First-principles data

Within HSE06@PBE, trigonal Lu2O3(0001) surface (#164) (5.6 Å thick film) is found to have an E_vac − E_VBM of 7.9 eV.

Within rev-vdW-DF2, a 2D slab of orthorhombic Ge2NBr (#31) (1L nanosheet) is found to have an E_vac − E_VBM of 5.5 eV.

A 2D slab of MoS2 was studied in DFT-PBE, where its E_vac − E_VBM equals 6.0 eV.

Measurements on the (110) surface of GaSb (F-43m) find an ionisation energy of 4.76 eV (single crystal, (110) face, photoelectric threshold). GaSb-I(110) surface (17.1 Å thick film) was studied in DFT-PBEsol, where its E_vac − E_VBM equals 4.5 eV.

Within HSE06@PBE, the (10-10) surface of Cs5RbCl6 (P-3m1) (12.6 Å film) is found to have an E_vac − E_VBM of 6.4 eV.

Within r²SCAN+D3(BJ), the (001) surface of BaSeS3 (P21/m) (20.4 Å film) is found to have an E_vac − E_VBM of 5.1 eV.

A 2D slab of trigonal HfSn3S8 (#164) (layer count 3) was studied in HSE06@PBE, where its E_vac − E_VBM equals 7.3 eV.

Measurements on PbTe (Fm-3m) find an ionisation energy of 5 eV (photoemission threshold). The (001) facet of altaite (PbTe) (6.4 Å thick film) was studied in DFT-HSE06 (remark: doubtful: the k-points may have missed a band edge, or a crossing of bands), where its E_vac − E_VBM equals 4.7 eV.

Within DFT-r2SCAN, rhombohedral TlBiSeTe(11-20) surface (#160) (8.7 Å thick film) is found to have an E_vac − E_VBM of 4.7 eV.

The (111) surface of diamond cubic Si (Fd-3m) (15.7 Å film, hydrogen-capped) was studied in SCAN, where its E_vac − E_VBM equals 4.9 eV.

trigonal AgCuCl2(11-20) surface (#156) (5.9 Å thick film) was studied in HSEsol, where its E_vac − E_VBM equals 6.9 eV.

Within DFT-PBEsol, the (111) surface of Cs2TiCl6 (Fm-3m) (11.8 Å film) is found to have an E_vac − E_VBM of 6.6 eV.

Within DFT-PBEsol, monoclinic Ge3SSeTe(010) surface (#8) (6.0 Å thick film) is found to have an E_vac − E_VBM of 5.1 eV.

Experiment gives TiO2 (anatase, I41/amd) an ionisation energy of 7.3 eV (valence band maximum relative to vacuum). orthorhombic TiO2(010) surface (#62) (3.8 Å thick film) was studied in DFT-PBE, where its E_vac − E_VBM equals 7.8 eV.

Within DFT-PBE, a neutral Se-on-S antisite (6-fold site) in a sheet of Sc4S3Se3 (20-atom cell) is found to have an E_vac − E_VBM of 6.4 eV.

Within DFT-r2SCAN, c-BAs(110) surface (15.3 Å thick film) is found to have an E_vac − E_VBM of 5.3 eV.

Within WC, orthorhombic MgCd2S3(100) surface (#31) (6.1 Å thick film) is found to have an E_vac − E_VBM of 6.0 eV.

Within HSE06@PBE, a 2D slab of ordered GaSe0.625S0.375 (remark: doubtful) is found to have an E_vac − E_VBM of 6.5 eV.

tetragonal Rb3BrI2(110) surface (#123) (12.1 Å thick film) was studied in vdW-DF-C09, where its E_vac − E_VBM equals 4.8 eV.

gamma-LiAlO2(001) surface (7.8 Å thick film) was studied in HSE06@PBE, where its E_vac − E_VBM equals 7.6 eV.

The (010) surface of In2AlP3 (Cc) (10.5 Å film) was studied in DFT (LDA), where its E_vac − E_VBM equals 5.5 eV.

Within DFT (LDA), the (11-20) surface of AlGaP2 (P3m1) (9.7 Å film) is found to have an E_vac − E_VBM of 5.8 eV.

The (11-20) surface of SiGe3 (P3m1) (6.0 Å film, hydrogen-capped) was studied in DFT-PBEsol, where its E_vac − E_VBM equals 5.0 eV.

When SiO2 (amorphous) is measured, the ionisation energy is 9.4 eV. The (001) facet of stishovite (SiO2) (6.7 Å thick film) was studied in PBE+D3(BJ), where its E_vac − E_VBM equals 6.9 eV.